Within DFT-PBEsol, PdPt5Ge3 (palladium platinum germanide) in Amm2 (remark: doubtful: the cell and its end members may not have kept one structure) is found to have an energy of mixing from Pt2Ge and Pd2Ge in the P-62m structure of -15.32 meV/atom. Within DFT-HSE06, Pd4Pt2Ge3 (palladium platinum germanide) in Amm2 (remark: doubtful: the cell and its end members may not have kept one structure) is found to have an energy of mixing from Pt2Ge and Pd2Ge in the P-62m structure of -36.80 meV/atom.